formula & space group & case & method & local magnetic moment on Sn [μ_B] & relaxation volume ΔV$_{rel}$ [Å³] & closest Sn-Al contact [Å] & closest Sn-C contact [Å] & closest Sn-Ta contact [Å] \\
\hline
AlCTa$_2$ & P6$_3$/mmc & Sn incorporated on the Ta sublattice (Sn$_\text{Ta}$) & r2SCAN & 0 & 6.1 & 2.66 & 2.84 & 3.15 \\